Calculated properties

We ran r2SCAN on HSE06 geometries on F on O's site next to a vacancy of O in HfO2 in Pca21 (charge 0, spin 1/2, on the O site with 3 Hf at a mean 2.10 Å and the O site with 4 Hf at a mean 2.18 Å, about C1 symmetry, nucleus: Hf with 6 O at 2.03 to 2.23 Å, 3.35 Å from the atom with the most spin) (remark: hardly checked against measurements for such a metal; the electron may be partly the host's own; the orbital term is left out, and may be large; the isotropic part lacks core polarization) and found that its A$_{iso}$(¹⁷⁷Hf) is 73.0 MHz and its ¹⁷⁷Hf anisotropic hyperfine parameter b (A∥ = a + 2b) is 5.78 MHz.